Within GGA-PBEsol, InAl3BAs5 in Cm is found to have a directional harmonic mean hole mass ⟨1/mh*⟩⁻¹ of 0.171 m₀.
V2Se3SH2 in Cm was studied in TASK, where its directional harmonic mean hole mass ⟨1/mh*⟩⁻¹ equals 1.250 m₀.
Li2ReCl6 in P-31m was studied in rVV10 (remark: not the ground state; doubtful), where its directional harmonic mean hole mass ⟨1/mh*⟩⁻¹ equals 3.243 m₀.
Within GGA-PBEsol, Cd5Zn2Te7 in R3m is found to have a directional harmonic mean hole mass ⟨1/mh*⟩⁻¹ of 0.150 m₀.
Ga2SeSTe in Cc (under +4.5% shear between [010] and [001]) was studied in mTASK, where its directional harmonic mean hole mass ⟨1/mh*⟩⁻¹ equals 0.660 m₀ and its median of the optical transition energies equals 6.687 eV.
KYbO2 in R-3m was studied in SCAN+rVV10 (remark: 4f levels left out), where its directional harmonic mean hole mass ⟨1/mh*⟩⁻¹ equals 0.952 m₀.
carbon disulphide (CS2) in Pbcn was studied in SCAN+rVV10, where its directional harmonic mean hole mass ⟨1/mh*⟩⁻¹ equals 1.432 m₀.
Within rVV10, XeF2 in I4/mmm (+1.5% uniaxial strain along [001]) is found to have a directional harmonic mean hole mass ⟨1/mh*⟩⁻¹ of 1.415 m₀, an E(ε) − E(0) of 0.678 meV atom⁻¹ and a stress along the uniaxial loading direction (positive for tension) of 0.699 GPa.